Li3Mg2 [P-1], neutral Mg vacancy, 35-atom cell by GGA-PBEsol -> electronic density of states near the Fermi level (within about 0.4 eV) 0.462 states/eV per atom
NbS3SeW [P1], P(Se) defect (next to 2 Nb and 1 W), 1 in every 4 substituted by rVV10 -> electronic density of states near the Fermi level (within about 0.4 eV) 0.520 states/eV per atom
In6N5P [P3m1] by revPBE -> electronic density of states near the Fermi level (within about 0.4 eV) 0.066 states/eV per atom
MgSiTe3 [R3m] by rVV10 -> electronic density of states near the Fermi level (within about 0.4 eV) 0.548 states/eV per atom